Simulation summary

formula; space group; case; method; remark; near-Fermi-level density of states (DOS, window half-width ≈ 0.4 eV) [states/eV per atom]; spin polarization near the Fermi level [%]; total magnetic moment per cell [Bohr magnetons]
Cr2Co3Ni3; Pmmm, no. 47; Mn replacing Ni (next to 6 Co, 4 Cr and 2 Ni), 1 out of 12; r2SCAN; doubtful: the cells may be in different spin or electronic states, so their differences needn't come from the stated change; 1.174; 26.73; 32.75